First-principles data

[r2SCAN+rVV10] Re_2 on graphene, most favorable stacked or standing-up configuration: d_min(Re-Re) in the cluster = 2.13 angstrom, min. distance to a surface carbon atom = 2.27 angstrom, Bader net charge on the supported cluster (positive = electron-deficient) = 0.60 e, sum of the Hirshfeld spin moments of the cluster atoms = 1.9 μ_B, adhesion energy relative to the free cluster frozen in its supported geometry (positive = bound) = 1.99 eV
[r2SCAN+rVV10] a 6-atom Re cluster on monolayer WSe2, lowest heaped or upright form: d_min(Re-Re) in the cluster = 2.42 angstrom, min. distance to a surface selenium atom = 2.49 angstrom, Bader net charge on the supported cluster (positive = electron-deficient) = 0.84 e, sum of the Hirshfeld spin moments of the cluster atoms = 1.5 μ_B, adhesion energy relative to the free cluster frozen in its supported geometry (positive = bound) = 3.89 eV